Simulation summary

indium zinc oxide (amorphous, 5 In per 1 Zn), In atom (neighbours O at 2.08, 2.13, 2.18 and 2.24 Å; H at 1.80 Å; nearest metal Zn at 3.10 Å; 1.8 Å from the defect) at two interstitial H from a split H2 (charge 0; as one H on metal and a hydroxyl; the metals nearest to either H are In at 1.8 Å, Zn at 2.3 Å, In at 2.6 Å, In at 2.8 Å and In at 3.2 Å) / HSE06 on r²SCAN geometries (remark: such values missed their lab check, which had only other elements; a learned potential made the glass) / ¹¹⁵In quadrupole coupling C_Q (eQV_zz/h): 250 MHz / quadrupolar asymmetry: 0.60